Calculated properties

BiSbSe$_{3}$, neutral Sb on the Se site (next to 3 Sb) in a sheet, +1.5% in-plane biaxial strain, 35-atom supercell, referenced to the pure elements | MACE-MPA-0 (machine-learned potential) | defect formation enthalpy ΔH$_{f}$ 0.87 eV
PdSb2 [Pa-3], neutral Sb interstitial, 24-atom cell, Pd-rich | DFT (PBEsol) | defect formation enthalpy ΔH$_{f}$ 3.74 eV
AlCu [C2/m, no. 12], neutral Cu on the Al site, supercell of 36 atoms, under aluminum-rich conditions | SevenNet-l3i5 (machine-learned potential) | defect formation enthalpy ΔH$_{f}$ -0.25 eV
CdHgZn$_{3}$S$_{5}$ [Cm, no. 8], neutral missing Zn atom (site 2 of 3), 30-atom supercell, elemental reference states | PET-OMat-S+D3(BJ) (machine-learned potential) | defect formation enthalpy ΔH$_{f}$ 3.75 eV
Hf$_{3}$Cu$_{4}$Ge$_{2}$ [P$\bar{6}$2m, no. 189], neutral missing Cu atom (9-fold site), 27-atom supercell, elemental reference states | MACE-MPA-0 (machine-learned potential) | defect formation enthalpy ΔH$_{f}$ 1.19 eV
WMoSe$_{4}$ [P$\bar{3}$m1, no. 164], neutral interstitial H atom, 36-atom supercell, elemental reference states | PBE+D3(BJ) (remark: doubtful) | defect formation enthalpy ΔH$_{f}$ 1.08 eV
GaP [R$\bar{3}$m, no. 166], neutral Ga interstitial, supercell of 28 atoms, under gallium-rich conditions | DFT (PBE) | defect formation enthalpy ΔH$_{f}$ 2.72 eV
WMo$_{3}$S$_{4}$Te$_{4}$ [Pm, no. 6], neutral missing Mo atom (site 2 of 3), 24-atom supercell, elemental reference states | rev-vdW-DF2 | defect formation enthalpy ΔH$_{f}$ 3.55 eV
TaW$_{2}$Mo$_{2}$C$_{5}$ [P3m1, no. 156], neutral missing W atom (site 1 of 2), 40-atom supercell, elemental reference states | DFT (r2SCAN) | defect formation enthalpy ΔH$_{f}$ 6.01 eV
CdZn$_{5}$S$_{3}$Te$_{3}$ [P3m1, no. 156], neutral missing Te atom (next to 4 Zn), 36-atom supercell, elemental reference states | DFT (LDA) (remark: doubtful) | defect formation enthalpy ΔH$_{f}$ 2.78 eV
RbLuS$_{2}$ [R$\bar{3}$m, no. 166], neutral Rb interstitial, 28-atom supercell, elemental reference states | PBE+D4 | defect formation enthalpy ΔH$_{f}$ 3.51 eV
Ti$_{6}$Ni$_{7}$Ga$_{16}$ [Fm$\bar{3}$m, no. 225], neutral Ni interstitial, 29-atom supercell, elemental reference states | DFT (PBEsol) | defect formation enthalpy ΔH$_{f}$ -0.87 eV